Calculated properties

PBE0-D3(BJ)/SMD//B3LYP-D4 gives the reaction of GaCl2(H2O)–NHGa(OH)2(H2O) (model compound for GaN) with HF and the H3O⁺ ion that cleaves the Ga–N linkage in water (3 further explicit waters, etchant at 1 mol/L, its parts already together, a path on which the metal first binds the new group) (remark: this method missed its lab check; the metal has fewer neighbors than in many solids, so may react far more easily than its film; the metal may hold too few waters; ωB97M-V's barriers on metals are below measured ones; forms with a further bridge, which can be much lower, were left out) a largest free energy barrier at 25 °C measured from the reactants or any preceding minimum of 68.5 kJ mol⁻¹ and a common logarithm of the transition-state theory (TST) rate per bond per second with 1 molar pre-associated etchant at 25 °C of 0.8.
hybrid DFT (HSE06) gives a near-interface interstitial H atom in the SiO2-on-GaN(1-100) stack (2.1 Å into the amorphous SiO2 from interface 1, bonded to 1 O at charge +1, bonded to 1 Ga at charge -1) (remark: one site in one model; the H stays a proton, with its electrons on the stack's own atoms; this method missed its lab check) an isotropic part of the 69Ga hyperfine tensor at the atom with the largest spin, charge state 0 of 4461.8 MHz.
DFT (PBEsol) gives randomly placed Mo atoms on Cu sites in Cu in Fm-3m (2.9 per 100 lattice sites, begun with parallel moments) (remark: relaxed without spin) a density of states at the Fermi level of 0.36 states/(eV atom).
r2SCAN+rVV10 predicts that the band of the symmetric Si-C stretch of CH3 bonded to Si (one mode per cell) at the reacting site after the step SiMe3(NMe2) → SiMe3* + NMe2* on bare β-Si3N4(0001) (1.5 nm² cell) (remark: not checked against measurements; the product may have lower forms) has an infrared band strength per cell for out-of-plane polarisation of 1.1 km/mol.
rev-vdW-DF2 predicts that Al(CH3)3 adsorbed on Al/Ir-terminated IrAl(110) precovered with 7.8 Cl per nm² (1.02 nm² cell) (remark: this method missed its lab check on clean surfaces; the layer rearranges into a higher form than its reference, and a lower one may exist; it may split as it lands; a bond is so stretched that an adsorbate may be little more than its pieces; an adsorbed state may be short-lived; it binds differently on the clean surface) has a weakening of adsorption relative to the clean surface (positive if weaker) of 0.94 eV.
hybrid DFT (HSE06) predicts that an O atom (bonded to 1 H at 1.01 Å, 2 Hf at 2.27 to 2.33 Å and 1 In at 2.36 Å; bonded to the added H; 0.5 Å into the amorphous HfO2 from the interface) at an O vacancy with added 2 H (charge +4; at the interface) in a stack of non-crystalline HfO2 layer over a non-crystalline In3GaZn2O8 underlayer (remark: one small model of the interface; includes a wider rearrangement of the stack; the passivant doesn't stay bonded at the defect) has a net charge on O from ground-state IAO population analysis of -0.79 e.
LC-ωPBE-D3(BJ)/SMD//B3LYP-D4 predicts that the aqueous cleavage of the Ge-Ge bond of GeH2(OH)-GeH3 (a cluster model of germanium) by water (helped by H3PO4) (3 further explicit waters, etchant at 1 mol/L, direct path with no adduct) (remark: this method missed its lab check) has a G_rel of the reactant complex (RC) at 25 °C, with the infinitely separated reactants set to zero of 12.8 kJ mol⁻¹, a G_TS1 − ΣG(isolated reactants) at 25 °C (forming Ge–O and breaking Ge–Ge with H transfer) of 166.9 kJ mol⁻¹, a G(intermediate) − G(separated reactants) at 25 °C (bond broken, new group on the center) of 146.1 kJ mol⁻¹, a ΔG of TS2 vs. separated reactants (H transfer, 25 °C) of 147.1 kJ mol⁻¹ and a Gibbs energy ΔG of the post-reactive complex relative to the reactants at infinite separation (25 °C) of 11.6 kJ mol⁻¹.
DFT (r2SCAN) gives Si (Fd-3m) with Be on 3.12% of the Si sites (1.5×10²¹ cm⁻³) (periodic array of neutral dopants, at the undoped r2SCAN lattice) (remark: the same calculation in HSE06 missed its lab check) a Δm*_opt/m*_opt due to SOC (undoped host, rigid bands, same p) of 1 %.
DFT (r2SCAN) gives Mo interstitial at the perfect 60° dislocation in cubic Si in Fd-3m, #227 (Burgers vector 1/2⟨110⟩, line along ⟨110⟩, glide plane (111), core structure: glide set, with a 5/7 ring and its core atoms paired along the line, one defect per 15.4 Å of line) (remark: this method missed its lab check) a segregation energy to the dislocation with EF at VBM + 0.21 eV, sign chosen so that positive means attraction of 0.39 eV and a segregation energy to the dislocation with EF at VBM + 0.34 eV, sign chosen so that positive means attraction of 0.39 eV.
HISS predicts that the complex formed by a hydrogen interstitial defect and a substitutional tin impurity at the silicon site (H_i–Sn_Si) in α-quartz SiO2 (net spin 1 μB at charge 0 and 0 μB at charge -1) (remark: it has rearranged away from the named sites; the carrier changes its orbital on the way; from an extrapolated curve; such barriers missed their lab check, and real ones can be far lower) has a classical activation energy for electron capture at charge 0, from the CC diagram of 1.36 eV.
DFT (r2SCAN) predicts that an O atom (bonded to 3 In and 1 Zn; 3.23 Å from the defect) at interstitial H (charge +1; as a hydroxyl; nearest metals Ga at 2.5 Å, In at 2.7 Å, In at 3.0 Å, Zn at 3.0 Å and Ga at 3.1 Å) in amorphous In-Ga-Zn oxide (In:Ga:Zn = 1:2:1) (remark: not checked against measurements; a learned potential made the glass; without the cell's charged background, about 0.2 eV higher per unit of positive charge; with the core hole its sign may differ) has a ΔEB(O 1s, initial state) with respect to the pristine-film O average of 0.33 eV and a defect-induced initial-state shift in the O 1s binding energy of the same atom of 0.04 eV.
RPBE on r2SCAN geometries gives interstitial Re in Ta4N5 in I4/m (remark: not checked against measurements) a Re defect formation energy (reference: elemental bulk Re) of 3.89 eV.
DFT (r2SCAN) predicts that an O atom (bonded to 1 In, 1 Ga and 2 Zn; to 1 In and 3 Zn without the defect; 3.46 Å from the defect) at an O vacancy holding one H (charge -1; as H on metal; the missing O was bonded to 4 Zn; nearest metals Zn at 1.8 Å, Zn at 1.9 Å, Zn at 2.1 Å, Zn at 2.1 Å and Ga at 3.5 Å) in amorphous In-Ga-Zn oxide (In:Ga:Zn = 5:1:6) (remark: such values missed their lab check; a learned potential made the glass; it may ionize in a larger cell; metals trap two of the electrons, and in HSE06 such forms are almost never as stable as charge +1; the sign means little, as η is near 1) has an oxygen-17 quadrupolar coupling C_Q of 2.29 MHz and an EFG asymmetry parameter η of 0.90.
PBEsol ΔSCF on r2SCAN+rVV10 geometries gives an O atom (bonded to H and C; donating an H bond to O) of intact adsorbed acetylacetone (enol) on clean (010) surface of β-Ga2O3 (coverage 0.73 per nm²) (remark: its lab check passed, but had no case like this; the surface is metastable, as it has a lower form; at best metastable, as a reacted form is lower; a bond of the surface opens) an O 1s binding energy (referenced to the vacuum level of the adsorbate-free surface, calibrated to one measured line) of 537.40 eV and an EB(O 1s) − EB(substrate O 1s) of 0.97 eV.
DD-PBE0 on HSE06 geometries predicts that a substitutional rhodium impurity at the gallium site (RhGa) in Ga1 N1 (charge 0, spin 1, about C3v symmetry, nucleus: Ga with 4 N at 1.92 to 1.95 Å, 3.22 Å from the atom with the most spin, mean of 6 alike) has a ⁶⁹Ga nuclear quadrupole coupling eQV_zz/h of -5.70 MHz and a Voronoi spin population of the atom of 0.011 electrons.
hybrid DFT (HSE06) predicts that H interstitial in an Ru(0001)-electroded amorphous Al2O3 stack (3.4 Å from the electrode's outer plane at interface 1, in the amorphous Al2O3, 10.5×10¹³ per cm²) (remark: one site in one model; run without spin; only one void was searched; not checked against measurements) has a formation energy at the Fermi energy of the electrode, using the H2 molecule as the chemical potential reference of 0.35 eV.
DFT (r2SCAN) predicts that a Zn atom (neighbours O at 1.92, 1.97, 2.00 and 2.21 Å; nearest metal Zn at 2.91 Å; 2.33 Å from the defect) at interstitial H (charge +1; as a hydroxyl; nearest metals Zn at 2.3 Å, Zn at 2.4 Å, Ga at 2.8 Å, Zn at 3.1 Å and Ga at 3.2 Å) in amorphous mixed oxide of indium, gallium and zinc in the atomic proportions 1:1:2 (remark: such values missed their lab check; a learned potential made the glass) has a zinc-67 quadrupolar coupling C_Q of 27.9 MHz and an EFG asymmetry parameter η of 0.49.
CCSD(T)//ωB97X-D3(BJ) gives the gas-phase ion-pair formation e⁻ + Si(CH2SiMe3)Cl3 → Si(CH2SiMe3)Cl2⁺ + Cl⁻ + e⁻ (remark: not checked against measurements) an Eth (thermochemical, 0 K) of 7.98 eV.
G0W0@ωB97X-D3(BJ)//ωB97X-D3(BJ) predicts that gaseous Sb(OH)(OiPr)2 (name: hydroxodiisopropoxoantimony) (remark: not checked against measurements) has an ionization energy of occupied level 20, counted from the highest, degenerate levels grouped of 22.5 eV, an ionization energy of occupied level 21, counted from the highest, degenerate levels grouped of 24.5 eV, an ionization energy of occupied level 22, counted from the highest, degenerate levels grouped of 30.1 eV and an ionization energy of occupied level 23, counted from the highest, degenerate levels grouped of 30.8 eV.
rev-vdW-DF2 gives Al(N(CH3)2)Cp adsorbed on Al-terminated Ni2Al3(10-11) a shortest aluminum-aluminum bond from adsorbate to surface of 2.65 Å, a shortest N-Al distance (adsorbate N, surface Al) of 2.01 Å, a shortest C-Al distance (adsorbate C, surface Al) of 2.07 Å, a d(Al–N) in the adsorbate of 1.99 Å, a d(C–N) in the adsorbate of 1.48 Å and a longest intra-adsorbate C-C bond length of 1.57 Å.
LAK on r2SCAN geometries predicts that an O atom (bonded to 2 In and 1 Ga; 2.73 Å from the defect) at an O vacancy (charge +2; the missing O was bonded to 4 In; nearest metals In at 2.0 Å, In at 2.3 Å, In at 2.5 Å, In at 2.6 Å and In at 3.1 Å) in amorphous mixed oxide of indium, gallium and zinc in the atomic proportions 4:1:1 (remark: such values missed their lab check; a learned potential made the glass; includes a lasting rearrangement of the glass) has an oxygen-17 quadrupolar coupling C_Q of 2.71 MHz.
PBEsol ΔSCF on r2SCAN geometries gives C on O's site next to interstitial H in monoclinic ZrO2 in P21/c (charge +3, on the O site with 3 Zr at 2.05 to 2.16 Å, atom: C with 1 H at 1.09 Å, 2 O at 1.44 to 1.46 Å and 3 Zr at 2.24 to 2.77 Å, part of the defect) (remark: such values missed their lab check; less sure, as charge may have moved towards the hole) a C 1s XPS chemical shift vs. interstitial C (q = +4) of -4.78 eV.
DFT (r2SCAN) predicts that Pd at the symmetric Σ17 [001] tilt grain boundary with (530) boundary plane in bcc Mo (substituting on the most open Mo site, one solute atom per 0.87 nm²) (remark: this method missed its lab check) has a ΔE_seg (bulk Mo substitutional reference, negative = exothermic segregation) of -0.80 eV.
HSE06 on r2SCAN geometries predicts that an O atom (bonded to 3 Ga; 3.85 Å from the defect) at interstitial H (charge +1; as a hydroxyl; nearest metals Ga at 2.5 Å, In at 2.6 Å, Ga at 2.6 Å, Ga at 2.7 Å and In at 2.8 Å) in amorphous In-Ga oxide (In:Ga = 1:5) (remark: such values missed their lab check; a learned potential made the glass) has an oxygen-17 quadrupolar coupling C_Q of 6.10 MHz.